Simulation summary

At the TASK level, an O vacancy near the interface of amorphous SiO2 on amorphous InGaZnO4 (model 2) (2.3 Å into the amorphous InGaZnO4 from interface 1, at a site bonded to 1 Ga + 1 In + 1 Zn) (remark: one site in one model; one charge is only metastable; the defect moves or rebonds away from this site; not converged with the cell's size; an unsure charge correction; a lower structure may be missing; the same calculation in HSE06 missed its lab check) shows a transition level above valence band of amorphous InGaZnO4 (+2/+1) of 3.94 eV. According to TASK, interstitial H near the interface of amorphous Al2O3 on amorphous InGaZnO4 (2.1 Å into the amorphous InGaZnO4 from interface 1, bonded to 1 O at charge +1, bonded to 1 Zn at charge -1) (remark: one site in one model; one charge is only metastable; the same calculation in HSE06 missed its lab check) has a transition level above valence band of amorphous InGaZnO4 (+1/0) of 5.39 eV and a transition level above valence band of amorphous InGaZnO4 (+1/-1) of 3.08 eV. According to TASK, V_O with 2 added F near the a-HfO2/a-InGaZnO4 interface (0.0 Å into the a-HfO2 from interface 1) (remark: one site in one model; a metastable level in HSE06; includes a wider rearrangement of the stack; the same calculation in HSE06 missed its lab check) has a transition level above valence band of amorphous InGaZnO4 (+2/+1) of 1.11 eV and a transition level above valence band of amorphous InGaZnO4 (+1/0) of 0.84 eV.